ordered Zr2.5Ti0.5Pd2 (space group P4/mmm) was studied in DFT (r2SCAN), where its elastic constant (C11) equals 163 GPa, its elastic constant (C12) equals 103 GPa, its elastic constant (C13) equals 119 GPa, its elastic constant (C33) equals 168 GPa, its elastic constant (C44) equals 44.8 GPa and its elastic constant (C66) equals 37.8 GPa.

SrAu6In4 (space group P-6) was studied in DFT (r2SCAN), where its elastic constant (C11) equals 85.0 GPa, its elastic constant (C12) equals 57.3 GPa, its elastic constant (C13) equals 74.3 GPa, its elastic constant (C33) equals 118 GPa and its elastic constant (C44) equals 23.9 GPa.

Within r2SCAN+U, langasite Ba3Fe3TaSi2O14 is found to have an elastic constant (C11) of 131 GPa, an elastic constant (C12) of 63.4 GPa, an elastic constant (C13) of 72.5 GPa, an elastic constant (C33) of 165 GPa, an elastic constant (C44) of 49.6 GPa and an elastic constant (C14) of 7.0 GPa.

Within DFT (r2SCAN), BaFe2As2 (space group I4/mmm) is found to have an elastic constant (C11) of 119 GPa, an elastic constant (C12) of 26.0 GPa, an elastic constant (C13) of 41.6 GPa, an elastic constant (C33) of 87.8 GPa, an elastic constant (C44) of 35.5 GPa and an elastic constant (C66) of 41.7 GPa.